Simulation summary

Compound, Symmetry, Functional, V/N [A^3/atom]
ZrAuLi2, "Pmm2, orthorhombic", MS2, 18